First-principles data

crystal & symmetry & system & theory & remark & result \\
\hline
In6NP5 & Pmm2 & Fe substituting for In (site 4 of 4), 1 in 12 & PBEsol & doubtful: the moment doesn't fit the electron count, so bands are partly filled on this k-mesh & total spin moment per cell 2.776 μ_B; largest local magnetic moment (spin contribution) 2.059 μ_B \\
anti-K2NiF4-type Bi$_2$Ca$_4$O & - & neutral Ca vacancy (10-fold site), supercell of 35 atoms & r2SCAN+D3(BJ)-ATM & doubtful: the moment doesn't fit the electron count, so bands are partly filled on this k-mesh & total spin moment per cell 0.506 μ_B; largest local magnetic moment (spin contribution) 0.052 μ_B \\
Al$_3$GaIn$_3$P$_7$ & No. 8 & neutral P vacancy (site 3 of 7), supercell of 42 atoms & LDA & doubtful & total spin moment per cell 0.055 μ_B; largest local magnetic moment (spin contribution) 0.016 μ_B \\
8H-silicon carbide & No. 186 & In dopant on a Si site (site 3 of 4), 12.5% In-doped & rMGGAC & doubtful & total spin moment per cell 0.235 μ_B; largest local magnetic moment (spin contribution) 0.123 μ_B \\
AlCdCuS$_3$ & No. 8 & neutral Cd vacancy, supercell of 36 atoms & HSE06 & doubtful & total spin moment per cell 0.250 μ_B; largest local magnetic moment (spin contribution) 0.033 μ_B \\
InAgFr$_2$Cl$_6$ & No. 225 & neutral Cl vacancy, supercell of 40 atoms & HSE06 & doubtful & total spin moment per cell 1 μ_B \\
silver tetrachloroaurate & - & neutral Cl vacancy (2-fold site) in a sheet, supercell of 36 atoms & r2SCAN+D3(BJ)-ATM & - & total spin moment per cell 1 μ_B; largest local magnetic moment (spin contribution) 0.367 μ_B \\
HgZn3S3Te & P3m1 & P substituting for S (next to 3 Hg and 1 Zn), 1 in 12 & LDA & doubtful & total spin moment per cell 0.499 μ_B; largest local magnetic moment (spin contribution) 0.082 μ_B \\
ordered In$_{0.375}$Ga$_{0.125}$Al$_{0.5}$P & No. 156 & Si dopant on a Ga site, 1 of 4 replaced & r2SCAN+D3(BJ) & doubtful: the moment doesn't fit the electron count, so bands are partly filled on this k-mesh & total spin moment per cell 0.778 μ_B; largest local magnetic moment (spin contribution) 0.087 μ_B \\
spinel magnesium orthogermanate & - & H dopant on an O site, 1 of 32 replaced & r2SCAN & - & total spin moment per cell 1 μ_B; largest local magnetic moment (spin contribution) 0.166 μ_B \\
CaAsSe$_3$ & No. 1 & Si dopant on an As site (site 1 of 2), 1 of 6 replaced & LDA & - & total spin moment per cell 1 μ_B; largest local magnetic moment (spin contribution) 0.409 μ_B \\
scandium thiophosphate & - & Ti dopant on a Sc site in a sheet, 1 of 6 replaced & r2SCAN & - & total spin moment per cell 1 μ_B; largest local magnetic moment (spin contribution) 0.823 μ_B \\
LaSrNaBr$_6$ & No. 143 & neutral Br vacancy (next to 8 Br, 1 La, 1 Na and 2 Sr), supercell of 27 atoms & PBEsol & - & total spin moment per cell 1 μ_B; largest local magnetic moment (spin contribution) 0.250 μ_B \\
TiCo2Pt & P42/mmc & neutral H interstitial, 32-atom cell & PBEsol & doubtful & total spin moment per cell 0.000 μ_B; largest local magnetic moment (spin contribution) 0.000 μ_B \\
AlGaHgS$_3$Se & No. 1 & Tl dopant on a Hg site, 1 of 5 replaced & PBEsol & doubtful: the moment doesn't fit the electron count, so bands are partly filled on this k-mesh & total spin moment per cell 0.861 μ_B; largest local magnetic moment (spin contribution) 0.165 μ_B \\
Ga5P3As2 & Imm2 & neutral P vacancy (site 2 of 2), 50-atom cell & PBEsol+D3 & doubtful & total spin moment per cell 0.242 μ_B; largest local magnetic moment (spin contribution) 0.037 μ_B \\
Na2YScSe4 & P2/m, monoclinic & neutral scandium vacancy, 32 atoms/cell & PBEsol & doubtful: the moment doesn't fit the electron count, so bands are partly filled on this k-mesh & total spin moment per cell 0.697 μ_B; largest local magnetic moment (spin contribution) 0.060 μ_B \\
GaCrB$_2$O$_6$ & No. 148 & Zn dopant on a B site, 1 of 8 replaced & LAK & - & total spin moment per cell 11 μ_B; largest local magnetic moment (spin contribution) 2.839 μ_B \\
Mn5O8 & R-3m & neutral Mn vacancy (site 2 of 3), 26-atom cell & HSE06 & - & total spin moment per cell 31 μ_B; largest local magnetic moment (spin contribution) 4.243 μ_B \\
GaRuSr$_4$O$_8$ & No. 65 & neutral Ga interstitial, supercell of 28 atoms & HLE16 & not the ground state & total spin moment per cell 3 μ_B; largest local magnetic moment (spin contribution) 1.194 μ_B \\
Ni$_2$LaO$_4$ & No. 15 & K dopant on a La site, 1 of 4 replaced & r2SCAN+rVV10 & - & total spin moment per cell 6 μ_B; largest local magnetic moment (spin contribution) 0.727 μ_B \\
thortveitite-type indium germanate & No. 12 & Ca dopant on an In site, 1 of 6 replaced & r2SCAN+rVV10 & - & total spin moment per cell 1 μ_B; largest local magnetic moment (spin contribution) 0.405 μ_B \\
AlY$_3$O & No. 166 & Fe dopant on an Al site, 1 of 7 replaced & PBEsol & doubtful & total spin moment per cell 1.534 μ_B \\
VKCl$_6$ & No. 216 & neutral Cl vacancy, supercell of 32 atoms & r2SCAN & - & total spin moment per cell 1 μ_B; largest local magnetic moment (spin contribution) 0.717 μ_B \\
GaInS$_3$ & No. 169 & Ru dopant on an In site, 1 of 6 replaced & PBEsol & doubtful & total spin moment per cell 0.129 μ_B; largest local magnetic moment (spin contribution) 0.058 μ_B \\
ScLu$_2$YO$_6$ & No. 146 & neutral Lu vacancy (site 2 of 2), supercell of 30 atoms & PBEsol & - & total spin moment per cell 3 μ_B; largest local magnetic moment (spin contribution) 0.450 μ_B \\
B3 beryllium telluride & - & As dopant on a Be site, 1 of 27 replaced & rSCAN & doubtful & total spin moment per cell 0.499 μ_B; largest local magnetic moment (spin contribution) 0.111 μ_B \\
RbP$_2$H$_3$O$_6$ & No. 2 & Si dopant on a P site (site 2 of 2), 1 of 4 replaced & mBEEF & - & total spin moment per cell 0.999 μ_B; largest local magnetic moment (spin contribution) 0.116 μ_B \\
NaBH3 & P-1 & neutral B vacancy, 60-atom cell & r2SCAN & - & total spin moment per cell 1 μ_B; largest local magnetic moment (spin contribution) 0.029 μ_B \\
NiTi2O5 & Cmcm & N substituting for O (next to 1 Ni and 3 Ti), 1 in 30 & r2SCAN & - & total spin moment per cell 11 μ_B; largest local magnetic moment (spin contribution) 1.651 μ_B \\
ordered Cu$_3$Ta$_{0.5}$Nb$_{0.5}$Se$_4$ & No. 119 & Sb dopant on a Se site (next to 3 Cu and 1 Ta), 1 of 16 replaced & r2SCAN+D3(BJ) & doubtful & total spin moment per cell 0.222 μ_B; largest local magnetic moment (spin contribution) 0.028 μ_B \\
AlN & Fm-3m & Zn substituting for Al, 1 in 16 & TPSS & doubtful & total spin moment per cell 0.326 μ_B; largest local magnetic moment (spin contribution) 0.024 μ_B \\